Compound	Space group	System	Method	Remark	Dopant segregation energy at the site closest to the fault plane, taken from the side of the polar fault with the lower dopant energy, negative values meaning segregation is favored [eV]	Minimum segregation energy over sites near the planar fault, for the side of the polar fault on which the defect has the lower energy, negative if bound to the fault [eV]
GaN	F-43m	Zr on Ga's site at the intrinsic stacking fault on (111), charge +1	HSE06 on r2SCAN geometries	not checked against measurements	-0.035	-0.104